crystal & system & method & remark & result \\
\hline
CH₃CH₂CH on Rh(211) & - & rev-vdW-DF2 & - & net Bader charge on the adsorbate -0.15 e; work function change on adsorption (one adsorbate per 1.07 nm²) -0.30 eV; highest harmonic wavenumber of the adsorbate 3006 cm-1 \\
amorphous In-Ga-Zn-O (In:Ga:Zn = 1:2:1) & O atom (bonded to 3 Ga; 2.31 Å from the defect) at interstitial H (charge +1; as a hydroxyl; nearest metals In at 2.7 Å, Ga at 2.9 Å, In at 2.9 Å, Ga at 3.2 Å and Ga at 3.3 Å) & DFT-r2SCAN & not checked against measurements; a learned potential made the glass; includes a lasting rearrangement of the glass; without the cell's charged background, about 0.2 eV higher per unit of positive charge; with the core hole its sign may differ & initial-state O 1s binding-energy shift (relative to its element's mean in the defect-free film) 0.95 eV; initial-state O 1s binding-energy shift (relative to the same atom without the defect) 0.12 eV \\